Computed values

| Crystal | Method | Separation work [J/m²] | Smallest cross-interface atomic separation [Å] | Interface dipole [eV] |
|---|---|---|---|---|
| R-3m B6P(01-12) on Pmc21 InGaN2(100) [wurtzite (11-20)] | r2SCAN+rVV10 | 3.41 | 1.51 | 0.31 |